Q: What does PBEsol give for a (100) film of Ti3GaAl2 (about 8 Å thick ({112} on the underlying tetragonal axes), with Ge for the outermost Al)?
A: The mean distance to the nearest neighbour is 2.751 Å, the height between the outermost atoms is 7.054 Å and the distance from a replaced site to the nearest atom of the rest of the film is 2.793 Å.

Q: What does r2SCAN give for the (10-11) facet of Pd2ScMg2 (P-3m1) (12.7 Å thick layer)?
A: The mean distance to the nearest neighbour is 2.693 Å, the distance between the film's outermost nuclei is 11.23 Å and the shortest distance between two atoms is 2.651 Å.

Task: estimate the r2SCAN result for the (101) surface of Ta4CoAl (P4/mcc) (7.8 Å film).
Answer: mean distance to the nearest neighbour 2.515 Å, distance between the film's outermost nuclei 6.433 Å and shortest distance between two atoms 2.355 Å

Q: What does r2SCAN give for the (10-10) surface of MgCuP (P63mc) (10.2 Å film)?
A: The mean distance to the nearest neighbour is 2.388 Å, the distance between the film's outermost nuclei is 8.893 Å and the shortest distance between two atoms is 2.196 Å.

Task: estimate the r2SCAN+rVV10 result for a two-dimensional crystal of SnSbTe3 (P2_1/m) (N = 2 layers).
Answer: mean distance to the nearest neighbour 2.994 Å, height between the outermost atoms 17.92 Å and mean spacing of the layers 10.51 Å

Q: What does rVV10 give for a two-dimensional crystal of GeS (P6_3mc) (N = 2 layers)?
A: The mean distance to the nearest neighbour is 2.452 Å, the height between the outermost atoms is 5.849 Å and the mean spacing of the layers is 4.494 Å.

Task: estimate the PBEsol result for a (010) slab of CrMo (t_film ≈ 11 Å, surface ∥ parent {110}_cubic, outermost Cr → Ti).
Answer: mean distance to the nearest neighbour 2.571 Å, height between the outermost atoms 8.610 Å and distance from a replaced site to the nearest atom of the rest of the film 2.571 Å

Q: What does r2SCAN give for the (100) surface of Hf2RuSi2 (P4/mbm) (18.8 Å film)?
A: The mean distance to the nearest neighbour is 2.536 Å, the distance between the film's outermost nuclei is 17.76 Å and the shortest distance between two atoms is 2.412 Å.

Task: estimate the r2SCAN+D3(BJ) result for a two-dimensional crystal of ReMoS2Se2 (Pm) (1L nanosheet).
Answer: mean distance to the nearest neighbour 2.423 Å, height between the outermost atoms 3.432 Å, lattice constant a 3.186 Å and lattice constant b 5.634 Å

Task: estimate the PBEsol result for the (110) facet of Ni2Fe3Mn (P4mm) (8.0 Å thick layer).
Answer: mean distance to the nearest neighbour 2.382 Å, distance between the film's outermost nuclei 6.164 Å and shortest distance between two atoms 2.341 Å

Q: What does r2SCAN give for the (10-10) facet of AlAgY (P-62m) (12.4 Å thick layer)?
A: The mean distance to the nearest neighbour is 2.799 Å, the distance between the film's outermost nuclei is 11.10 Å and the shortest distance between two atoms is 2.662 Å.

Task: estimate the PBEsol result for the (11-20) facet of AuMgP (P3m1) (8.2 Å thick layer).
Answer: mean distance to the nearest neighbour 2.429 Å, distance between the film's outermost nuclei 6.686 Å and shortest distance between two atoms 2.316 Å